PBEsol run on InGaAlN3 (Cmc21, no. 36) (remark: doubtful) finished: hole effective mass (harmonic mean over directions) = 0.512 m_e
HSE06 run on ordered Na0.5Rb0.5Au (P4/mmm, no. 123) finished: calculated electronic band gap = 0.00 eV
PBEsol run on MgPtTe (F-43m, no. 216) finished: K0 = 99 GPa
LDA run on HfRhNiCu (Pmmm, no. 47), ε_biax = +1.6% in the (001) plane finished: electronic density of states near the Fermi level (within about 0.2 eV) = 0.273 states/eV per atom, average vF = 3.077 10⁵ m/s, direction-averaged in-plane stress σip (positive for tension) = 4.618 GPa
WC run on Sr2AsBr (R-3m, no. 166), ε_biax = +2.4% in the (0001) plane finished: mean atomic volume = 32.8 Å3/atom
HSE06 run on AgNiGaAl (P4mm) finished: mean atomic volume = 14.2 Å3/atom
PET-OMat-S (machine-learned potential) run on stannite Cu2HgSiTe4 (remark: without LO-TO splitting) finished: maximum zone-center phonon frequency (no LO-TO splitting) = 334 cm⁻¹
BLYP+D3(BJ) run on Na2CdGeTe2Se2 (C2, no. 5) (remark: doubtful: it relaxed to a cell whose proportions differ from the given one's by over 8%) finished: calculated electronic band gap = 0.46 eV